First-principles data

r2SCAN0 run on 1T-SnS2, +1.2% shear strain between [1-100] and [11-20] finished: calculated bandgap energy = 3.26 eV; vs observed: unstrained SnS2 (berndtite, P-3m1): band gap = 2.1 eV
PBEsol+DMFT run on AgCo4Ti5 (P4/mmm, tetragonal) finished: calculated bandgap energy = 0.00 eV
QSGW run on H2TeNF5 (P2_1, monoclinic) finished: calculated bandgap energy = 7.71 eV
HSE06 run on AlLiMg2Se4 (I-42m, tetragonal) finished: calculated bandgap energy = 3.87 eV
HSE06 run on SnFeMn (Pnma, orthorhombic), -1.2% biaxial strain in the (001) plane finished: calculated bandgap energy = 0.00 eV
HSE06+D3 run on C6H12N3OP (R3m), at 2 GPa finished: calculated bandgap energy = 5.45 eV
PBEsol run on CdGeCl6 (R-3, rhombohedral), on the lattice of CdSnCl6 finished: calculated bandgap energy = 1.43 eV
r2SCAN run on TlSbF6 (R-3m, rhombohedral), started as C2/m finished: calculated bandgap energy = 4.68 eV